Calculated properties

crystal & symmetry & system & method & remark & result \\
\hline
gaseous AsMe2(SiMe3) & - & name: dimethyl(trimethylsilyl)arsine & ωB97M-V//ωB97X-D3(BJ) & not checked against measurements & vertical ionization energy 8.00 eV; adiabatic ionisation potential (AIP) 7.30 eV \\
amorphous ternary oxide containing indium and gallium in a mole ratio of 1 to 2 & - & O atom (bonded to 2 In and 1 Ga; to 3 In and 1 Ga without the defect; 2.45 Å from the defect) at an O vacancy holding one H (charge +1; as H on metal; the missing O was bonded to 2 In and 2 Ga; nearest metals Ga at 1.9 Å, In at 2.1 Å, In at 2.3 Å, Ga at 2.5 Å and Ga at 3.7 Å) & r²SCAN & such values missed their lab check; a learned potential made the glass; the structure isn't a minimum in HSE06 & electric quadrupole coupling constant C_Q of the O-17 nucleus 4.09 MHz; asymmetry η$_Q$ of the quadrupole coupling tensor 0.59 \\
F/NH-terminated β-Si$_3$N$_4$(0001) (6.0 F/nm², 6.0 NH/nm²) & - & ligand transfer F* + HBr → Br* + HF, which hands Br to a top Si atom (originally bonded to 3 N and 1 F), 1.50 nm² surface cell & ωB97M-V//r2SCAN+rVV10 & not checked against measurements & pre-reaction adsorption energy, negative for a bound state -0.26 eV; ΔE (separated reactants → separated products) 0.67 eV; energy of the adsorbed products relative to the separated reactants, before desorption 0.47 eV; desorption energy (E$_{des}$) of the gas-phase product 0.21 eV \\
amorphous In-Zn oxide (In:Zn = 1:5) & - & hydroxyl's O at interstitial H (charge -1; with two electrons trapped on metals) & r2SCAN ΔSCF & a learned potential made the glass; without the cell's charged background, about 0.2 eV higher per unit of positive charge; most sites may ionize in a larger cell; some sites include a lasting rearrangement of the glass; most sites are probably less stable than at charge +1 & mean O 1s core-level binding-energy shift over 24 sites (relative to the O mean in the defect-free film) 1.11 eV; XPS binding-energy shift of O 1s from the oxygen average in the defect-free film (lowest value among 24 sites) 0.10 eV; O 1s core-level binding energy shift relative to the O average in the defect-free film (maximum over 24 sites) 1.89 eV; O 1s XPS binding energy shift from the oxygen average of the defect-free film, mean of the 8 sites coordinated to 1 In and 2 Zn 1.25 eV; O 1s core-level shift (CLS) averaged over the 3 sites with 2 Zn as bonded neighbours and referenced to the mean O binding energy in the defect-free film 0.65 eV; O 1s core-level shift (CLS) averaged over the 11 sites with 3 Zn as bonded neighbours and referenced to the mean O binding energy in the defect-free film 1.20 eV \\
amorphous 10:1:1 indium-gallium-zinc oxide & - & H atom (neighbours In at 1.89 Å (which has 4 O), In at 2.02 Å (5 O); nearest O at 2.63 and 2.65 Å; H at 2.17 Å) at two interstitial H from a split H2 (charge 0; as one H on metal and a hydroxyl; the metals nearest to either H are In at 1.9 Å, In at 2.0 Å, In at 2.5 Å, In at 2.6 Å and In at 2.7 Å) & r²SCAN & such values missed their lab check, which had only other elements; a learned potential made the glass & ²H NMR quadrupolar coupling parameter C_Q 0.055 MHz; asymmetry η$_Q$ of the quadrupole coupling tensor 0.12 \\
the reaction Si3H8* → SiH3SiHSiH3* + H* on Ru/Si-terminated CsCl-type RuSi(110) precovered with 14.4 Si per nm² & - & 0.97 nm² cell & rev-vdW-DF2 & this method missed its lab check on clean surfaces' barriers; the surface itself rearranges; the clean surface was searched harder than the layer; it binds differently on the clean surface & transition-state destabilisation relative to the clean surface, both energies referenced to the gas (positive = less stable) 3.27 eV \\
Zn2SnO4 (P4122) with Ce on 6.25% of the Zn sites (1.5×10²¹ cm⁻³) & - & periodic array of neutral dopants, site beside 4 O, at the undoped r2SCAN lattice, site symmetry 2, no spin-orbit coupling & TASK on r2SCAN geometries & the same calculation in HSE06 missed its lab check & theoretical bandgap shift of the undoped host with the same number of added electrons and a uniform compensating background -0.055 eV; increase in the optical gap ΔE$_g$,opt (undoped host, equal electron density in jellium) 1.244 eV; optical effective mass of the undoped host with the same number of electrons added in a jellium background 0.481 m_e; bare plasma energy of the jellium-doped host at the same electron density 2.10 eV \\
Al3 Pd2 & P-3m1, No. 164 & isolated [2-1-10] wire in vacuum, 1.2 nm in diameter,, longitudinal transport at 300 K, one 30-atom Al$_{18}$Pd$_{12}$ unit per period & PBEsol + non-self-consistent spin-orbit coupling on rescaled r2SCAN geometries & not checked against measurements & ballistic conductance 6.43 G₀; ballistic conductance per unit area 0.443 ×10¹⁵ S/m²; per-area ballistic conductance ratio (G/A)/(G/A)_bulk 0.797; electrical conductivity normalized to the bulk value for the same constant relaxation time 0.484 \\
interstitial F at the (103)[010] symmetric tilt grain boundary in C11b MoSi$_2$ & - & minimum-energy interstitial configuration, one solute per 0.99 nm² & r²SCAN & not checked against measurements & segregation energy, E$_{seg}$, with the solute at an interstitial site in bulk MoSi$_2$ as reference (negative for attraction) -1.45 eV \\
LaAlO$_3$ glass & - & one H2 molecule, at one cell's bottleneck, in a ring of 2 Al, 4 La and 6 O atoms, centred 1.61 Å from the nearest atom of the undisturbed glass, closest contact H to O 1.61 Å & transition-state theory on r2SCAN+rVV10 & not checked against measurements; a learned potential made the glass; bonds of the glass change; for the intact gas, which may also react with the glass; uncertain by an order of magnitude or more; a real film may be far more permeable & log₁₀[P/(mol m⁻¹ s⁻¹ Pa⁻¹)] (that cell, dilute gas, 25 °C) -40.5; log₁₀[P/(mol m⁻¹ s⁻¹ Pa⁻¹)] (that cell, dilute gas, 200 °C) -30.6; log₁₀[P/(mol m⁻¹ s⁻¹ Pa⁻¹)] (that cell, dilute gas, 400 °C) -25.7 \\
the reaction HI* → H* + I* on Si-terminated CoSi2(111) precovered with 7.2 I per nm² & - & 1.12 nm² cell & harmonic transition-state theory on rev-vdW-DF2 & this method missed its lab check on clean surfaces' barriers & log10 k$_{fwd}$ (s⁻¹) at 200 °C 12.5; log10 k$_{fwd}$ (s⁻¹) at 300 °C 12.6; log10 k$_{fwd}$ (s⁻¹) at 400 °C 12.6; log10 of the backward rate constant in site⁻¹ s⁻¹ at 300 °C and unit coverages 9.1; log10 of the unblocked reaction probability per gas-surface encounter at 300 °C (no blocking by the layer) 0.0 \\
Pmc2₁ MgZnO$_2$ with an F-for-O substitution level of 1.56% (6.6×10²⁰ cm⁻³) & - & ordered alloy, periodic array of neutral dopants, site beside 2 Mg and 2 Zn, at the undoped r2SCAN lattice, site symmetry m, no spin-orbit coupling & r²SCAN & the same calculation in HSE06 missed its lab check; another form is close in energy, and other methods may prefer it & height of the Fermi level above the valence band top 3.337 eV; shift of the absorption edge to higher energy 0.686 eV; optical effective mass of electrons m*$_{opt}$ 0.445 m_e; unscreened plasma frequency 1.43 eV \\
amorphous 1:2:1 indium-gallium-zinc oxide & - & In atom (bonded to 4 O; to 5 O without the defect; 2.64 Å from the defect) at an O vacancy holding one H (charge +1; as H on metal; the missing O was bonded to 1 In, 1 Ga and 1 Zn; nearest metals Ga at 1.8 Å, Zn at 2.3 Å, In at 2.6 Å, Ga at 3.2 Å and Zn at 3.3 Å) & r²SCAN & not checked against measurements; a learned potential made the glass; without the cell's charged background, about 0.2 eV higher per unit of positive charge; with the core hole its sign may differ & initial-state contribution to the In 1s binding energy shift from the average over In atoms in the defect-free film 0.83 eV; initial-state In 1s core-level binding energy shift relative to the same atom in the defect-free structure 0.63 eV \\
amorphous ternary oxide containing indium and gallium in a mole ratio of 3 to 1 & - & O atom (bonded to 2 In and 1 Ga; to 3 In and 1 Ga without the defect; 2.52 Å from the defect) at an O vacancy with one H 3.7 Å away (charge -1; as H on metal; the missing O was bonded to 2 In and 1 Ga; the metals nearest to the vacant site are In at 2.0 Å, In at 2.0 Å, In at 3.4 Å, In at 3.4 Å and In at 3.5 Å) & HSE06 on r2SCAN geometries & such values missed their lab check; a learned potential made the glass; metals trap two of the electrons, and in HSE06 such forms are almost never as stable as charge +1 & electric quadrupole coupling constant C_Q of the O-17 nucleus 3.57 MHz \\
Ge & - & I$_\text{Ge}$, net charge +1 e & r2SCAN + T-matrix & not checked against measurements; rough, as its electronic state depends on the k-points; sensitive to a small gap between the defect's levels & lowest frequency of resonant phonon scattering, identified from phase shifts, sharp or broad 1.5 THz \\
rhombohedral YOF & R-3m, No. 166 & Nb$_\text{Y}$ & HSE06 & - & distance between Nb and its nearest neighbor O in the +2 charge state 1.87 Å; Nb off-site displacement, q = +2 0.21 Å; distance between Nb and its nearest neighbor O in the +1 charge state 1.95 Å; Nb off-site displacement, q = +1 0.16 Å; distance between Nb and its nearest neighbor O in the 0 charge state 2.16 Å; Nb off-site displacement, q = 0 0.03 Å \\
Rh & Fm-3m, No. 225 & Ar randomly substituted for Rh, defect-to-lattice-site ratio 2.9:100, frozen ions, orientationally averaged & r2SCAN + Kubo-Greenwood on PBEsol geometries & - & ρ$_{res}$ 11.5 μΩ cm; ratio of residual resistivity ρ$_0$ to defect content 4.0 μΩ cm per % of sites \\
Al1 Ir1 & Pm-3m, No. 221 & W diffusion via vacancies, Ir-site substitutional–vacancy pair, vacancy also on the Ir site & r²SCAN & this method missed its lab check; the ideal crystal is unstable in this method; may not be converged with the cell's size; a structure wasn't relaxed in its final electronic state; an upper bound & activation energy of diffusion at a fixed vacancy concentration 5.38 eV \\
α-cristobalite SiO2(101) with 4.9 single silanols per nm² & - & reaction O-Mn(EtCp)* + H2S → O-Mn(SH)* + EtCpH (co-reactant's ligand exchange; following O-H* + Mn(EtCp)2 → O-Mn(EtCp)* + EtCpH; the grafted Mn is bonded to one O and one OH of the surface), 1.63 nm² cell & r2SCAN+rVV10 & - & product-state bond length of the newly formed Mn–S bond 2.28 Å \\
aqueous [Ru(C3H2O4)3]³⁻ & - & octahedral, doublet, ligand bound by 6 carboxyl O; ligand, in any protonation state: malonate & ωB97M-V/SMD//B3LYP-D4 with no outer waters & - & HOMO level -8.425 eV; lowest virtual orbital energy ε$_L$ (possibly a diffuse state) -0.323 eV; implicit-solvent free energy of solvation -1381.9 kJ/mol; total dipole moment (COM origin) 4.97 D \\
α-Bi$_2$Te$_3$ & - & Rh$_\text{Bi}$, each chemical potential set to the energy per atom of the pure element & r2SCAN+rVV10 with HSE06 band edges & not checked against measurements & formation energy (E$_F$ = E$_g$/2) 0.46 eV; most stable charge state with the Fermi level at midgap 0.00 e \\
Sn(NMe2)4 adsorbed on a free monolayer of WSe2 & - & molecularly adsorbed at 0.66 per nm² & r2SCAN+rVV10 & - & closest nonbonded contact between adsorbate H and surface Se 2.93 Å; largest adsorption-induced change in Sn-N bond length 0.011 Å; largest adsorption-induced change in C-H bond length 0.011 Å \\
tetragonal rutile SnO$_2$ & - & P$_\text{O}$, total magnetic moment 0 μB for q = +7 and 1 μB for q = +6, metastable configuration at q = +6 & HISS & it has rearranged away from the named sites; one charge is never the lowest (negative U); an unsure charge correction & ΔQ (+7/+6) 3.47 amu^½ Å; largest single-atom relaxation between charge states +7 and +6 0.22 Å \\
an intermediate of the gas-phase ligand exchange Ir(EtCp)(CO)2 + AlH3 → IrH(CO)2 + AlH2(EtCp) & - & singlet, with both the old and the new bonds & PW6B95-D3(BJ)//ωB97X-D3(BJ) & not checked against measurements & H(298 K) − ΣH(free reactants, 298 K) -62.5 kJ/mol \\
β-PbF$_2$ (111) surface & - & reaction Pb(CO)* + 2 F* → Pb vacancy + PbF2(CO)(g) at a top Pb atom (originally bonded to 7 F), 1.35 nm² surface cell & ωB97M-V//r2SCAN+rVV10 & not checked against measurements; a state may be metastable; the vacancy's form may be peculiar to r2SCAN+rVV10 & desorption energy of the volatile etch product 1.48 eV \\
AlP & F-43m & Zn on Al's site at the P core of the 30° Shockley partial, Burgers vector 1/6⟨112⟩, line along ⟨110⟩, glide plane (111), core structure: glide set, with its core atoms paired along the line, one defect per 15.5 Å of line & r²SCAN & not checked against measurements & (0/-1) transition level above the bulk valence band maximum for the defect in bulk material 0.15 eV \\
Ir(111)/w-Al$_{0.67}$Sc$_{0.33}$N(0001)/Ir(111) capacitor in short circuit & - & 8 cation planes thick, ordered alloy with zigzag chains of the rarer cation, fcc Ir strained to fit the film, abrupt single-domain model, polarized from bottom to top, with one N moved from the film's outermost layer into the electrode at the bottom interface, one per 55 Å², neutral cell, planes counted from the interface that the polarization points away from & r2SCAN+rVV10 & not checked against measurements & out-of-plane polar displacement of cations relative to anions in cation layer 1 0.38 Å; out-of-plane polar displacement of cations relative to anions in cation layer 2 0.50 Å; out-of-plane polar displacement of cations relative to anions in cation layer 3 0.51 Å; out-of-plane polar displacement of cations relative to anions in cation layer 4 0.51 Å; out-of-plane polar displacement of cations relative to anions in cation layer 5 0.51 Å; out-of-plane polar displacement of cations relative to anions in cation layer 6 0.51 Å \\
Al2 Pt1 & Fm-3m, No. 225 & diffusion of interstitial N & PBEsol on rescaled r2SCAN geometries & not checked against measurements; the lowest interstitial has a host atom off its site, which may take a high barrier to reach; in the undisturbed crystal it would dissolve less, bind to vacancies much more strongly and perhaps move faster & migration energy for three-dimensional diffusion excluding zero-point energy 1.36 eV; activation energy for three-dimensional migration including r2SCAN zero-point energy 1.34 eV \\
H-passivated Si(100)-2×1 surface made up of H–Si–Si–H dimers & - & band of the Mo-Si stretch of Si bonded to Mo and three Si (mixed with the motion of the slab's own bonds; one mode per cell) at the reacting site after the step Si-H* + Mo(NtBu)2(NMe2)2 → Si-Mo(NtBu)2(NMe2)* + HNMe2, cell area 1.2 nm² & PBEsol & the product may have lower forms & harmonic vibrational frequency 373 1/cm \\
a-InGaZnO$_4$ model prepared by cooling at 3 K/ps & - & O atom (neighbours Ga at 1.87 Å (which has 4 O), Ga at 1.95 Å (6 O), In at 2.07 Å (5 O)), quenched, defect-free, sample ID 5, 1 eV broadening applied, energy calibrant: measured ZnO peak & r2SCAN with half a core hole & such values missed their lab check; a learned potential made the glass & E$_{peak}$ (O K-edge XAS, peak 5 of 5) 546.7 eV \\
Σ7 (0001) twist grain boundary in hcp Ti & - & - & r2SCAN + Landauer transport & this method missed its lab check; may not be converged & specific resistance for spin-up electrons 3.73 fΩ m²; spin-down channel area-specific resistance 3.95 fΩ m² \\
(2×2)-O_fcc/Ir(111) at θ_O = 0.25 & - & surface Ir atom (bonded to 9 Ir, and to Cl of the adsorbate; 1.2 Å below the adsorbate-free surface's top heavy atom; one of 2 alike) beside intact adsorbed SnCl4, coverage 0.98 × 10¹⁴ cm⁻² & r2SCAN+rVV10 & at best metastable, as a reacted form is lower & minimum bond distance r$_{min}$(Ir–Ir) 2.71 Å; longest Ir–Ir bond length 2.76 Å; d(Ir–Cl_ads) 2.38 Å \\